{"formula": "amorphous HfO2 with 6.7 OH per nm², then modified (added HCl: 6.7 per nm²)", "case": "recoil ejection of H3O from the surface, kick along the outward normal to the group H3O as a whole, which has no covalent bonds to the surface and whose O lies 0.41 Å below the highest atom, 1.19 nm² cell at 0 K", "xc": "r2SCAN molecular dynamics", "remark": "not checked against measurements; it's an ion on the surface but leaves neutral, so this includes moving an electron; may be off, as the trajectory didn't conserve energy well; a learned potential made the glass; the threshold for a recoil of one of its atoms alone could be quite different", "threshold recoil energy (at which the O leaves as H2O) [eV]": 3.35}